According to r2SCAN+rVV10, monoclinic CsRbZnBr$_{4}$ (P2$_{1}$/m) has an electron band mass of 0.39 m_0.
According to r2SCAN+U, tetragonal CoMnAlO$_{4}$ (P4$_{1}$22) has a bulk modulus divided by modulus of rigidity of 2.52, a v$_{l}$ of 7.84 km/s, a shear wave velocity of 3.99 km/s, a Debye-averaged speed of sound of 4.47 km/s, a Debye temperature T$_{D}$ of 621 K and a minimum lattice thermal conductivity κ$_{min}$ of 1.9 W/(m K).
At the r2SCAN+rVV10 level, the 237Np Mössbauer parameters of orthorhombic Sr$_{2}$NpTe$_{4}$ (Pbam) shows a Np IS vs. NpAl$_{2}$ of 5 mm/s.
At the DFT (r2SCAN) level, tetragonal Hf$_{2}$ZrNi$_{4}$Bi$_{2}$Sb$_{2}$ (I$\bar{4}$2m) shows a formation energy from the elements of -0.55 eV per atom.